Calculated properties

| Crystal | Symmetry | System | Functional | Remark | Calculated band gap [eV] |
|---|---|---|---|---|---|
| cubic YNiSb | F-43m | (001) plane strained biaxially by -3.6%, remaining dimensions unchanged | GGA-PBEsol | - | 0.25 |
| trigonal Sc2O2Te | P-3m1 | - | HSE | doubtful | 0.42 |
| rhombohedral GaAlB2N4 | R3m | (0001) in-plane biaxial strain of -0.5% | LAK | - | 3.65 |
| monoclinic Ti3Mo5 | C2 | - | HSE | - | 0.00 |